Crystal & Space group & System & Theory & Remark & Work function Φ [eV] \\
\hline
Ag₃Cu₇ & P4/mmm & (110) facet, 6.0 Å thin film & HSE & - & 4.42 \\
Ti₃Ru & Cmcm & (010) facet, 8.8 Å thin film & GGA-PBEsol & - & 4.20 \\
Sr3YZn4 & P4/mmm & (110) surface, 10.6 Å film & GGA-PBEsol & - & 2.94 \\
IrPtGe₄ & - & (110) slab, around 8 Å in thickness & HSEsol & - & 4.96 \\
Hf₄C₂AsSe & P6̄m2 & (112̄0) facet, 6.8 Å thin film & r2SCAN+SOC & - & 3.85 \\
AuAg₂S₂ & I4/mmm & (101) facet, 3.6 Å thin film & r2SCAN+SOC & - & 5.89 \\
MgPt₂Al & I4/mmm & (100) facet, 4.1 Å thin film & r²SCAN & doubtful & 4.13 \\
Ag₂CuIn₄ & C2/m & (001) facet, 16.2 Å thin film & GGA-PBEsol & - & 4.15 \\
TaCo4Al5 & P4/mmm & (101) surface, 11.1 Å film & vdW-DF & - & 3.85 \\
Ca₃IrAl₃Si₂ & P6̄2m & (101̄0) facet, 11.8 Å thin film & GGA-PBEsol & - & 2.97 \\
Nb₈In & I4/mmm & (110) facet, 13.9 Å thin film & GGA-PBEsol & - & 4.63 \\
Ti₅Co₄Al & P4/mmm & (110) facet, 6.1 Å thin film & r²SCAN & doubtful & 4.22 \\
Ca₂Ni & Pnma & (010) facet, 5.9 Å thin film & GGA-PBEsol & - & 2.82 \\
HfBiTe & R-3m & sheet, 3 layers & r2SCAN+D3(BJ) & doubtful & 4.67 \\
Zr₂MoGe₂ & P4/mbm & (101) facet, 9.9 Å thin film & DFT-LDA & - & 4.00 \\
Zr3O & - & (10-10) film, about 8 Å thick & r²SCAN & - & 3.07 \\
Sc₅Pd₄Al & - & (101) slab, slab thickness ca. 10 Å, Miller indices {510} in the underlying cubic lattice, Au substitution at the outermost Pd positions & GGA-PBEsol & - & 3.80 \\
YB₂C & Pbam & (010) facet, 3.4 Å thin film & r²SCAN & - & 2.71 \\
Y₄Ag & I4/mmm & (101) facet, 10.4 Å thin film & GGA-PBEsol & - & 2.93 \\
niobium diarsenide & C2/m & (110) facet, 9.3 Å thin film & WC & - & 5.04 \\
ordered Hf₀.₅Zr₀.₅SnSe₄ & - & freestanding sheet & rSCAN & - & 6.23 \\
Pd5Ni & R32 & (10-10) surface, 8.1 Å film & GAM & - & 4.55 \\
Ti₃AgS₆ & R3̄ & (112̄0) facet, 5.8 Å thin film & GGA-PBEsol & - & 5.12 \\
Zr2AuB2 & Cmmm & (110) surface, 6.1 Å film & r2SCAN+SOC & - & 3.17 \\